{"formula": "gaseous MoCl(CO)3", "case": "name: tricarbonylchloromolybdenum", "xc": "binary-encounter-Bethe (BEB) theory on G0W0 levels//ωB97X-D3(BJ)", "remark": "not checked against measurements", "maximum total electron-impact ionization cross section [Å²]": 17.7, "peak position of the electron-impact ionization cross section [eV]": 81}
{"formula": "gaseous TeMe(NEt2)", "case": "name: (diethylamido)(methyl)tellurium", "xc": "binary-encounter-Bethe (BEB) theory on G0W0 levels//ωB97X-D3(BJ)", "remark": "this method missed its lab check", "maximum total electron-impact ionization cross section [Å²]": 23.6}
{"formula": "gaseous IrCp(CO)(NCMe)", "case": "name: (acetonitrile)(carbonyl)(cyclopentadienyl)iridium", "xc": "binary-encounter-Bethe (BEB) theory on Hartree-Fock orbitals with an ωB97M-V threshold", "remark": "not checked against measurements", "maximum total electron-impact ionization cross section [Å²]": 24.5, "peak position of the electron-impact ionization cross section [eV]": 79}
{"formula": "gaseous P(iPr)Cl2", "case": "name: dichloro(isopropyl)phosphine", "xc": "binary-encounter-Bethe (BEB) theory on Hartree-Fock orbitals with an ωB97M-V threshold", "remark": "this method missed its lab check", "maximum total electron-impact ionization cross section [Å²]": 17.1}
{"formula": "gaseous BrF", "case": "name: bromine monofluoride", "xc": "binary-encounter-Bethe (BEB) theory on Hartree-Fock orbitals with an ωB97M-V threshold", "remark": "this method missed its lab check", "maximum total electron-impact ionization cross section [Å²]": 4.71}
{"formula": "gaseous C2F5Br", "case": "name: bromopentafluoroethane", "xc": "binary-encounter-Bethe (BEB) theory on G0W0 levels//ωB97X-D3(BJ)", "remark": "this method missed its lab check", "maximum total electron-impact ionization cross section [Å²]": 12.1}
{"formula": "gaseous SnMeF3", "case": "name: trifluoro(methyl)tin", "xc": "binary-encounter-Bethe (BEB) theory on G0W0 levels//ωB97X-D3(BJ)", "remark": "this method missed its lab check", "maximum total electron-impact ionization cross section [Å²]": 9.34}
{"formula": "gaseous MoCp2(NH2)2", "case": "name: diamidobis(cyclopentadienyl)molybdenum", "xc": "binary-encounter-Bethe (BEB) theory on G0W0 levels//ωB97X-D3(BJ)", "remark": "not checked against measurements", "maximum total electron-impact ionization cross section [Å²]": 38.6, "peak position of the electron-impact ionization cross section [eV]": 70}